Calculated properties

Task: estimate the HSE06 result for B on Si's site next to B on Si's site in beta-Si3N4 in P63/m (in its lowest form at each charge) (remark: the pair may not be bound; not checked against measurements).
Answer: lowest of the three principal elastic dipole components, charge -2, Fermi level pinned to the VBM (positive = lattice dilation) -22.7 eV, intermediate principal value of the force dipole tensor (elastic dipole, positive for dilation of the crystal) in the -2 charge state, EF at the valence band top -21.7 eV and largest eigenvalue of the defect force-dipole tensor at charge -2, with the Fermi level at the valence band edge (positive when the defect expands the lattice) -21.3 eV

Task: estimate the DD-r2SCAN result for O on N's site in wurtzite AlN in P63mc (in its lowest form at each charge) (remark: not checked against measurements).
Answer: lowest of the three principal elastic dipole components, charge -1, Fermi level pinned to the VBM (positive = lattice dilation) 1.9 eV, intermediate principal value of the force dipole tensor (elastic dipole, positive for dilation of the crystal) in the -1 charge state, EF at the valence band top 6.6 eV and largest eigenvalue of the defect force-dipole tensor at charge -1, with the Fermi level at the valence band edge (positive when the defect expands the lattice) 13.1 eV

Task: estimate the DD-r2SCAN result for a vacancy–nitrogen defect pair (V_In–N_O) in InGaZnO4 (indium gallium zinc oxide) in P2/m, No. 10 (ordered cations, ground-state configuration in each charge state) (remark: depends on the cell's size; not checked against measurements).
Answer: lowest of the three principal elastic dipole components, charge +2, Fermi level pinned to the VBM (positive = lattice dilation) -1.4 eV, intermediate principal value of the force dipole tensor (elastic dipole, positive for dilation of the crystal) in the +2 charge state, EF at the valence band top 11.8 eV and largest eigenvalue of the defect force-dipole tensor at charge +2, with the Fermi level at the valence band edge (positive when the defect expands the lattice) 26.6 eV

Q: What does DD-r2SCAN give for an oxygen–arsenic defect pair (O_i–As_Si) in low quartz (SiO2) (lowest-energy configuration for each charge state) (remark: the supercell may bias an open shell's anisotropy; not checked against measurements)?
A: The lowest principal value of the force dipole tensor at defect charge q = 0 (positive when it dilates the crystal) is 2.4 eV, the P2 (q = 0), elastic dipole tensor eigenvalue with P1 ≤ P2 ≤ P3 (positive for expansion) is 3.3 eV and the P1 in the 0 charge state (elastic dipole principal values ordered P1 ≥ P2 ≥ P3, positive for dilatation of the crystal) is 4.3 eV.

Task: estimate the HSE06 result for a vacancy–silicon defect pair (V_Y–Si_Y) in cubic Y2O3 in Ia-3, No. 206 (lowest-energy structure on the migration pathway) (remark: a rival form or path lies close; not checked against measurements).
Answer: lowest of the three principal elastic dipole components, charge -2, Fermi level pinned to the VBM (positive = lattice dilation) -11.6 eV, intermediate principal value of the force dipole tensor (elastic dipole, positive for dilation of the crystal) in the -2 charge state, EF at the valence band top 2.8 eV and largest eigenvalue of the defect force-dipole tensor at charge -2, with the Fermi level at the valence band edge (positive when the defect expands the lattice) 16.4 eV

Task: estimate the HSE06 result for a fluorine dopant on an oxygen site in HfO2 (hafnium oxide) in Pca2_1, No. 29 (lowest-energy configuration for each charge state) (remark: not checked against measurements).
Answer: lowest of the three principal elastic dipole components, charge +1, Fermi level pinned to the VBM (positive = lattice dilation) -2.9 eV, intermediate principal value of the force dipole tensor (elastic dipole, positive for dilation of the crystal) in the +1 charge state, EF at the valence band top 1.8 eV and largest eigenvalue of the defect force-dipole tensor at charge +1, with the Fermi level at the valence band edge (positive when the defect expands the lattice) 3.6 eV

Task: estimate the HSE06 result for a vacancy–fluorine defect pair (V_Ga–F_O) in beta-Ga2O3 (lowest-energy configuration for each charge state) (remark: the supercell may bias an open shell's anisotropy; not checked against measurements).
Answer: lowest of the three principal elastic dipole components, charge -1, Fermi level pinned to the VBM (positive = lattice dilation) -12.3 eV, intermediate principal value of the force dipole tensor (elastic dipole, positive for dilation of the crystal) in the -1 charge state, EF at the valence band top -3.6 eV and largest eigenvalue of the defect force-dipole tensor at charge -1, with the Fermi level at the valence band edge (positive when the defect expands the lattice) 5.0 eV

Q: What does r²SCAN give for a vacancy–silver defect pair (V_Ti–Ag_Ti) in δ-TiN (lowest-energy structure on the migration pathway) (remark: a rival form or path lies close; not checked against measurements)?
A: The lowest principal elastic dipole moment (positive sign: defect expands the lattice) is 4.2 eV, the second-largest principal component of the elastic dipole tensor (positive if the defect expands the lattice) is 6.1 eV and the largest principal value of the elastic dipole tensor (positive for lattice expansion) is 10.3 eV.

Task: estimate the DD-r2SCAN result for a hydrogen–vacancy defect pair (H_i–V_Ga) in hexagonal GaN (lowest-energy configuration for each charge state) (remark: not checked against measurements).
Answer: lowest of the three principal elastic dipole components, charge -2, Fermi level pinned to the VBM (positive = lattice dilation) 0.1 eV, intermediate principal value of the force dipole tensor (elastic dipole, positive for dilation of the crystal) in the -2 charge state, EF at the valence band top 2.0 eV and largest eigenvalue of the defect force-dipole tensor at charge -2, with the Fermi level at the valence band edge (positive when the defect expands the lattice) 6.9 eV

Q: What does r²SCAN give for Ru on Al's site in alpha-Al2O3 in R-3c (in its lowest form at each charge) (remark: not checked against measurements)?
A: The lowest of the three principal elastic dipole components, charge -1, Fermi level pinned to the VBM (positive = lattice dilation) is 7.3 eV, the intermediate principal value of the force dipole tensor (elastic dipole, positive for dilation of the crystal) in the -1 charge state, EF at the valence band top is 15.9 eV and the largest eigenvalue of the defect force-dipole tensor at charge -1, with the Fermi level at the valence band edge (positive when the defect expands the lattice) is 15.9 eV.

Task: estimate the HSE06 result for copper at an interstitial site in zircon (ZrSiO4) (lowest-energy structure on the migration pathway) (remark: not checked against measurements).
Answer: lowest of the three principal elastic dipole components, charge +1, Fermi level pinned to the VBM (positive = lattice dilation) 6.4 eV, intermediate principal value of the force dipole tensor (elastic dipole, positive for dilation of the crystal) in the +1 charge state, EF at the valence band top 11.1 eV and largest eigenvalue of the defect force-dipole tensor at charge +1, with the Fermi level at the valence band edge (positive when the defect expands the lattice) 13.0 eV

Q: What does r²SCAN give for an oxygen–nitrogen defect pair (O_i–N_i) in 4H-SiC (lowest-energy configuration for each charge state) (remark: not checked against measurements)?
A: The lowest of the three principal elastic dipole components, charge -1, Fermi level pinned to the VBM (positive = lattice dilation) is 15.9 eV, the intermediate principal value of the force dipole tensor (elastic dipole, positive for dilation of the crystal) in the -1 charge state, EF at the valence band top is 17.1 eV and the largest eigenvalue of the defect force-dipole tensor at charge -1, with the Fermi level at the valence band edge (positive when the defect expands the lattice) is 40.3 eV.

Q: What does r²SCAN give for Ge on Zr's site in monoclinic ZrO2 in P21/c (in its lowest form at each charge) (remark: not checked against measurements)?
A: The lowest principal value of the force dipole tensor at defect charge q = 0 (positive when it dilates the crystal) is -15.3 eV, the P2 (q = 0), elastic dipole tensor eigenvalue with P1 ≤ P2 ≤ P3 (positive for expansion) is -4.3 eV and the P1 in the 0 charge state (elastic dipole principal values ordered P1 ≥ P2 ≥ P3, positive for dilatation of the crystal) is 1.9 eV.

Q: What does DD-r2SCAN give for Pt on Si's site in zinc-blende SiGe in F-43m (an ordered alloy, in its lowest form at each charge) (remark: the same atoms are lower as another defect; the spin is unsure; not checked against measurements)?
A: The lowest principal value of the force dipole tensor at defect charge q = 0 (positive when it dilates the crystal) is -3.9 eV, the P2 (q = 0), elastic dipole tensor eigenvalue with P1 ≤ P2 ≤ P3 (positive for expansion) is -3.9 eV and the P1 in the 0 charge state (elastic dipole principal values ordered P1 ≥ P2 ≥ P3, positive for dilatation of the crystal) is 9.3 eV.

Task: estimate the HSEsol result for Li on Be's site in wurtzite BeO in P63mc (in its lowest form at each charge) (remark: not checked against measurements).
Answer: lowest of the three principal elastic dipole components, charge +1, Fermi level pinned to the VBM (positive = lattice dilation) 5.5 eV, intermediate principal value of the force dipole tensor (elastic dipole, positive for dilation of the crystal) in the +1 charge state, EF at the valence band top 10.1 eV and largest eigenvalue of the defect force-dipole tensor at charge +1, with the Fermi level at the valence band edge (positive when the defect expands the lattice) 11.5 eV

Q: What does DD-r2SCAN give for a hydrogen–hydrogen defect pair (H_i–H_i) in rhombohedral perovskite LaAlO3 (lowest-energy configuration for each charge state) (remark: rough, as the host's stress is far from linear; not checked against measurements)?
A: The lowest principal value of the force dipole tensor at defect charge q = 0 (positive when it dilates the crystal) is 3.8 eV, the P2 (q = 0), elastic dipole tensor eigenvalue with P1 ≤ P2 ≤ P3 (positive for expansion) is 12.0 eV and the P1 in the 0 charge state (elastic dipole principal values ordered P1 ≥ P2 ≥ P3, positive for dilatation of the crystal) is 15.5 eV.

Q: What does HSEsol give for Fe on Zn's site in wurtzite ZnO in P63mc (in its lowest form at each charge) (remark: not checked against measurements)?
A: The lowest principal value of the force dipole tensor at defect charge q = 0 (positive when it dilates the crystal) is 0.9 eV, the P2 (q = 0), elastic dipole tensor eigenvalue with P1 ≤ P2 ≤ P3 (positive for expansion) is 0.9 eV and the P1 in the 0 charge state (elastic dipole principal values ordered P1 ≥ P2 ≥ P3, positive for dilatation of the crystal) is 2.1 eV.

Q: What does HSE06 give for phosphorus at an interstitial site in cubic BAs (lowest-energy structure on the migration pathway) (remark: not checked against measurements)?
A: The lowest of the three principal elastic dipole components, charge -1, Fermi level pinned to the VBM (positive = lattice dilation) is 10.5 eV, the intermediate principal value of the force dipole tensor (elastic dipole, positive for dilation of the crystal) in the -1 charge state, EF at the valence band top is 13.1 eV and the largest eigenvalue of the defect force-dipole tensor at charge -1, with the Fermi level at the valence band edge (positive when the defect expands the lattice) is 35.6 eV.

Q: What does r²SCAN give for an oxygen–silicon defect pair (O_i–Si_La) in hexagonal La2O3 (lowest-energy configuration for each charge state) (remark: the supercell may bias an open shell's anisotropy; not checked against measurements)?
A: The lowest of the three principal elastic dipole components, charge +2, Fermi level pinned to the VBM (positive = lattice dilation) is -7.9 eV, the intermediate principal value of the force dipole tensor (elastic dipole, positive for dilation of the crystal) in the +2 charge state, EF at the valence band top is -3.3 eV and the largest eigenvalue of the defect force-dipole tensor at charge +2, with the Fermi level at the valence band edge (positive when the defect expands the lattice) is 12.7 eV.

Q: What does DD-r2SCAN give for nitrogen at an interstitial site in HfZrO4 (hafnium zirconium oxide) in Pc, No. 7 (atomically ordered alloy, global-minimum geometry for each charge state q) (remark: the supercell may bias an open shell's anisotropy; not checked against measurements)?
A: The lowest principal value of the force dipole tensor at defect charge q = 0 (positive when it dilates the crystal) is 1.5 eV, the P2 (q = 0), elastic dipole tensor eigenvalue with P1 ≤ P2 ≤ P3 (positive for expansion) is 10.9 eV and the P1 in the 0 charge state (elastic dipole principal values ordered P1 ≥ P2 ≥ P3, positive for dilatation of the crystal) is 17.2 eV.

Task: estimate the HSE06 result for a palladium dopant on a magnesium site in periclase (MgO) (lowest-energy configuration for each charge state) (remark: the supercell may bias an open shell's anisotropy; not checked against measurements).
Answer: lowest of the three principal elastic dipole components, charge +1, Fermi level pinned to the VBM (positive = lattice dilation) 1.6 eV, intermediate principal value of the force dipole tensor (elastic dipole, positive for dilation of the crystal) in the +1 charge state, EF at the valence band top 1.6 eV and largest eigenvalue of the defect force-dipole tensor at charge +1, with the Fermi level at the valence band edge (positive when the defect expands the lattice) 7.4 eV

Q: What does r²SCAN give for Co on Ge's site in rutile GeO2 in P42/mnm (in its lowest form at each charge) (remark: not checked against measurements)?
A: The lowest of the three principal elastic dipole components, charge -1, Fermi level pinned to the VBM (positive = lattice dilation) is -1.3 eV, the intermediate principal value of the force dipole tensor (elastic dipole, positive for dilation of the crystal) in the -1 charge state, EF at the valence band top is 0.9 eV and the largest eigenvalue of the defect force-dipole tensor at charge -1, with the Fermi level at the valence band edge (positive when the defect expands the lattice) is 2.1 eV.

Task: estimate the GGA-PBEsol result for an indium dopant on a silicon site in C54 TiSi2 in Fddd, No. 70 (remark: not checked against measurements).
Answer: lowest principal elastic dipole moment (positive sign: defect expands the lattice) 8.3 eV, second-largest principal component of the elastic dipole tensor (positive if the defect expands the lattice) 10.4 eV and largest principal value of the elastic dipole tensor (positive for lattice expansion) 11.7 eV

Task: estimate the HSE06 result for titanium at an interstitial site in diamond (C) (lowest-energy structure on the migration pathway) (remark: the same calculation in r2SCAN missed its lab check).
Answer: lowest principal value of the force dipole tensor at defect charge q = 0 (positive when it dilates the crystal) 22.0 eV, P2 (q = 0), elastic dipole tensor eigenvalue with P1 ≤ P2 ≤ P3 (positive for expansion) 22.0 eV and P1 in the 0 charge state (elastic dipole principal values ordered P1 ≥ P2 ≥ P3, positive for dilatation of the crystal) 133.6 eV

Task: estimate the HSE06 result for chlorine at an interstitial site in zincblende GaP in F-43m, No. 216 (lowest-energy structure on the migration pathway) (remark: a rival form or path lies close; not checked against measurements).
Answer: lowest of the three principal elastic dipole components, charge +1, Fermi level pinned to the VBM (positive = lattice dilation) 7.1 eV, intermediate principal value of the force dipole tensor (elastic dipole, positive for dilation of the crystal) in the +1 charge state, EF at the valence band top 7.2 eV and largest eigenvalue of the defect force-dipole tensor at charge +1, with the Fermi level at the valence band edge (positive when the defect expands the lattice) 25.3 eV

Q: What does r²SCAN give for a vacancy in diamond-cubic Ge (lowest-energy configuration for each charge state) (remark: the spin is unsure)?
A: The lowest principal value of the force dipole tensor at defect charge q = 0 (positive when it dilates the crystal) is -13.2 eV, the P2 (q = 0), elastic dipole tensor eigenvalue with P1 ≤ P2 ≤ P3 (positive for expansion) is -13.2 eV and the P1 in the 0 charge state (elastic dipole principal values ordered P1 ≥ P2 ≥ P3, positive for dilatation of the crystal) is -0.1 eV.

Task: estimate the DD-r2SCAN result for Nb on Si's site in diamond cubic Si in Fd-3m (in its lowest form at each charge).
Answer: lowest principal value of the force dipole tensor at defect charge q = 0 (positive when it dilates the crystal) 5.3 eV, P2 (q = 0), elastic dipole tensor eigenvalue with P1 ≤ P2 ≤ P3 (positive for expansion) 5.3 eV and P1 in the 0 charge state (elastic dipole principal values ordered P1 ≥ P2 ≥ P3, positive for dilatation of the crystal) 8.4 eV

Q: What does DD-r2SCAN give for a phosphorus dopant on a silicon site in zircon-type HfSiO4 (lowest-energy configuration for each charge state) (remark: not checked against measurements)?
A: The lowest of the three principal elastic dipole components, charge -1, Fermi level pinned to the VBM (positive = lattice dilation) is 4.6 eV, the intermediate principal value of the force dipole tensor (elastic dipole, positive for dilation of the crystal) in the -1 charge state, EF at the valence band top is 5.7 eV and the largest eigenvalue of the defect force-dipole tensor at charge -1, with the Fermi level at the valence band edge (positive when the defect expands the lattice) is 14.1 eV.

Q: What does DD-r2SCAN give for a native nitrogen interstitial in zincblende BN (lowest-energy configuration for each charge state) (remark: not checked against measurements)?
A: The lowest of the three principal elastic dipole components, charge -1, Fermi level pinned to the VBM (positive = lattice dilation) is 18.6 eV, the intermediate principal value of the force dipole tensor (elastic dipole, positive for dilation of the crystal) in the -1 charge state, EF at the valence band top is 18.6 eV and the largest eigenvalue of the defect force-dipole tensor at charge -1, with the Fermi level at the valence band edge (positive when the defect expands the lattice) is 51.1 eV.

Task: estimate the DD-r2SCAN result for In on Sn's site next to interstitial H in rutile SnO2 in P42/mnm (in its lowest form at each charge) (remark: the supercell may bias an open shell's anisotropy; not checked against measurements).
Answer: lowest of the three principal elastic dipole components, charge +1, Fermi level pinned to the VBM (positive = lattice dilation) 1.1 eV, intermediate principal value of the force dipole tensor (elastic dipole, positive for dilation of the crystal) in the +1 charge state, EF at the valence band top 10.8 eV and largest eigenvalue of the defect force-dipole tensor at charge +1, with the Fermi level at the valence band edge (positive when the defect expands the lattice) 18.8 eV

Q: What does r²SCAN give for zinc at an interstitial site in CuAu-I ordered InGaAs2 in P-4m2, No. 115 (ordered alloy, at the energy minimum of the migration path) (remark: a rival form or path lies close; not checked against measurements)?
A: The lowest of the three principal elastic dipole components, charge +2, Fermi level pinned to the VBM (positive = lattice dilation) is 5.1 eV, the intermediate principal value of the force dipole tensor (elastic dipole, positive for dilation of the crystal) in the +2 charge state, EF at the valence band top is 9.4 eV and the largest eigenvalue of the defect force-dipole tensor at charge +2, with the Fermi level at the valence band edge (positive when the defect expands the lattice) is 9.4 eV.

Q: What does GGA-PBEsol give for Hf on Ni's site in NiSi2 in Fm-3m (remark: not checked against measurements)?
A: The lowest principal elastic dipole moment (positive sign: defect expands the lattice) is 18.2 eV, the second-largest principal component of the elastic dipole tensor (positive if the defect expands the lattice) is 21.2 eV and the largest principal value of the elastic dipole tensor (positive for lattice expansion) is 21.2 eV.